Calculated properties

When a Fe2Ni3(001) slab [Immm, #71] (19.0 Å thick film) is calculated with PBE, the DOS within ~0.2 eV of E_F is 0.953 states/eV per atom, the spin polarization near the Fermi level is -65.78 % and the maximum local spin moment is 2.794 Bohr magnetons.
When YMoSe3 [P3m1, #156] is calculated with PBE+D3(BJ), the DOS within ~0.2 eV of E_F is 0.486 states/eV per atom, the spin polarization near the Fermi level is 0.06 % and the maximum local spin moment is 1.025 Bohr magnetons.
We ran r²SCAN on a (110) slab of niobium(II) oxide (~8 Å thick) and found that its DOS within ~0.2 eV of E_F is 0.652 states/eV per atom.
We ran r2SCAN+rVV10 on a MnFeNi(110) slab [I4mm, #107] (3.4 Å thick film) and found that its DOS within ~0.2 eV of E_F is 0.555 states/eV per atom, its spin polarization near the Fermi level is -52.53 % and its maximum local spin moment is 3.886 Bohr magnetons.
We ran PBE on a (110) slab of scandium monosulphide (approximately 11 Å thick, with La on the outermost Sc sites) and found that its DOS within ~0.2 eV of E_F is 0.573 states/eV per atom.
When a FeNiSe2(11-20) slab [P-3m1, #164] (5.4 Å thick film) is calculated with PBEsol (remark: doubtful), the DOS within ~0.2 eV of E_F is 1.169 states/eV per atom.
We ran PBE on W2MoGeSi5 [Cm, #8] and found that its DOS within ~0.2 eV of E_F is 0.099 states/eV per atom.
We ran optB86b-vdW on a TiMoGe2Si2(100) slab [C2, #5] (8.4 Å thick film) and found that its DOS within ~0.2 eV of E_F is 0.562 states/eV per atom.
We ran PBEsol on a TaAl(010) slab [Cmmm, #65] (10.5 Å thick film) and found that its DOS within ~0.2 eV of E_F is 0.606 states/eV per atom.
When a Co2HfSi2(100) slab [I4/mmm, #139] (3.7 Å thick film) is calculated with PBE, the DOS within ~0.2 eV of E_F is 0.832 states/eV per atom.
We ran r²SCAN on a sheet of Janus PtSSe [P3m1] (4 layers) (remark: doubtful) and found that its DOS within ~0.2 eV of E_F is 0.116 states/eV per atom.
When a free-standing 2D crystal of TiVS4 [P2/m, #10] (2L) is calculated with LDA, the DOS within ~0.2 eV of E_F is 0.597 states/eV per atom, the maximum local spin moment is 0.001 Bohr magnetons and the spin polarization near the Fermi level is 5.99 %.
When FeTe (P4/nmm) is measured, the ordered moment is 2.3 μB (for Fe, approximate). We ran PBE on hexagonal ferrous telluride [P63/mmc, #194] and found that its DOS within ~0.2 eV of E_F is 1.009 states/eV per atom, its spin polarization near the Fermi level is -34.83 % and its maximum local spin moment is 1.950 Bohr magnetons.
We ran PBEsol on a (10-10) slab of Ti2Ga (approximately 8 Å thick, with Ag on the outermost Ga sites) and found that its DOS within ~0.2 eV of E_F is 1.452 states/eV per atom.
When the (110) surface of LiPd2Cu [Fm-3m] (8.5 Å film) is calculated with LDA (remark: doubtful), the DOS within ~0.2 eV of E_F is 0.551 states/eV per atom.
When a (001) slab of moly disilicide (approximately 8 Å thick, with Al on the outermost Si sites) is calculated with PBE (remark: doubtful), the DOS within ~0.2 eV of E_F is 0.716 states/eV per atom.